Simulation summary

According to mBEEF, HfMoSi2C4 (P3m1) has an electronic density of states near the Fermi level (within about 0.2 eV) of 0.227 states/eV per atom.
According to DFT (PBEsol), ordered Ta0.5Nb0.5W3 (P4/mmm) (+1% equibiaxial strain in (001)) (remark: doubtful: the k-mesh, or the interpolation on it, may be too coarse) has an electronic density of states near the Fermi level (within about 0.2 eV) of 0.371 states/eV per atom.
At the MACE-MPA-0 (machine-learned potential) level, CaGe4O9 (C2) (+1% equibiaxial strain in (010)) shows an energy relative to the unstrained structure of 1.634 meV atom⁻¹ and an average in-plane normal stress (+ tensile, − compressive) of 2.061 GPa.
According to rVV10, CS14 (R-3m) has a hole effective mass (harmonic mean over directions) of 2.920 m0.
According to DFT (r2SCAN), UCoP2 (P4/nmm) has an electronic density of states near the Fermi level (within about 0.2 eV) of 0.729 states/eV per atom, a near-EF spin polarization of 62.10 % and a largest local magnetic moment (spin contribution) of 1.742 μ_B.
At the HSE12s level, Gd3AlO (P-4m2) (at 6 GPa) shows a mean atomic volume of 21 Å^3/atom.
According to PET-MAD-S 1.6 (machine-learned potential), Sn7Ge5Si2 (Cm) has a mean atomic volume of 28 Å^3/atom.
According to HSE06+D3, Si2H8NO2P (P2_1/c) has a mean atomic volume of 12 Å^3/atom.